W₂MoSi₆ (tungsten molybdenum silicide) (C222, orthorhombic)
functional: PET-MAD-S 1.6 (machine-learned potential)
G_H: 148.4 GPa
Young's modulus E in the Hill approximation: 357.1 GPa